HSE06+TS predicts that orthorhombic silicon diselenide (scheme: MBD, parts: chains) has a binding energy of chains in HSE06+TS of 106 meV/Å.